DFT results

KRhSe2 in P-3m1
functional: MACE-MPA-0 (machine-learned potential)
remark: without LO-TO splitting
highest optical phonon frequency at Γ: 208 cm^-1

Si3C in No. 156, under an applied pressure of 3 GPa
functional: PBEsol
remark: doubtful: the cell's symmetry or starting geometry may have kept it from a lower structure
density of states within about 0.4 eV of the Fermi energy: 0.269 states/eV per atom

ordered Cd0.75Hg0.25Te in No. 160, under uniaxial strain of +2.25% in the [1-100] direction
functional: evGW0@r2SCAN
computed E_g^dir: 0.889 eV
observed: Cd0.75Hg0.25Te (alloy, F-43m): optical gap 1.15 eV (film, electrodeposited as x = 0.72, annealed at 300 C with Hg loss, optical absorption)

Pb4CdS3Se2 in No. 107, +1.5% biaxial strain parallel to (110)
functional: r2SCAN
lowest zone-centre optic mode frequency (negative when imaginary): -56.01 cm^-1

AgGaBr4 in C2
functional: HSE06
atomic volume: 36.4 Å^3/atom

AlBP2 in No. 115, under uniaxial strain of -1% in the [110] direction
functional: r2SCAN
atomic volume: 15.8 Å^3/atom

TaZr2 in No. 65
functional: r2SCAN
formation energy: 0.21 eV/atom

vacancy-ordered double perovskite cesium hexaiodotellurate(IV)
functional: r2SCAN
electron effective mass: 0.31 m_e

ordered GaP0.2As0.6Sb0.2 in No. 160, under uniaxial strain of +0.75% in the [11-20] direction
functional: HISS
atomic volume: 23.1 Å^3/atom

ordered In0.75Ga0.25P0.75Sb0.25 in No. 160
functional: HSE06
lowest zone-centre optic mode frequency (negative when imaginary): 41.36 cm^-1

MgZn2P2 in P-3m1
functional: PET-OMat-S (machine-learned potential)
elastic constant C44: 25.20 GPa
Poisson's ratio (Voigt–Reuss–Hill average): 0.276
v_L (polycrystal): 5.336 km/s
polycrystalline shear wave velocity: 2.967 km/s
Θ_D (elastic): 377.9 K

scheelite zirconium orthogermanate, under an applied pressure of 5 GPa
functional: PBEsol
change in cell volume: -2.121 %

MgVSi in No. 129, under an applied pressure of 4 GPa
functional: MS-PBEl
density of states within about 0.2 eV of the Fermi energy: 0.523 states/eV per atom

NaIrSe2 in No. 166
functional: DD-r2SCANH
computed band gap E_g: 1.55 eV

CdY3C in No. 221
functional: HISS
density of states within about 0.2 eV of the Fermi energy: 0.953 states/eV per atom

Na2InAlSe2S2 in C2
functional: LDA
electron effective mass: 0.24 m_e

BeZnTe2 in R3m
functional: HSE06
computed band gap E_g: 2.63 eV

Zn4CuGaAs in No. 123
functional: r2SCAN+SOC
density of states within about 0.2 eV of the Fermi energy: 0.331 states/eV per atom

Rb2TlPO4 in Imm2
functional: r2SCAN
remark: doubtful
harmonic average of the effective mass of holes over crystal directions: 1.705 m_e

SrHfNbVO8 in No. 8
functional: CHGNet 0.3.0+D3(BJ) (machine-learned potential)
atomic volume: 16.0 Å^3/atom

CrMoNi8 in No. 83
functional: LDA
atomic volume: 10.5 Å^3/atom

V2Cu in No. 69, fixed V2Pd cell
functional: PBEsol
remark: without LO-TO splitting
highest optical phonon frequency at Γ: 284 cm^-1

BaMgIn2 in No. 225
functional: optPBE-vdW
atomic volume: 31.1 Å^3/atom

SrCaMgSe3 in C2/c
functional: LDA
electron effective mass: 0.19 m_e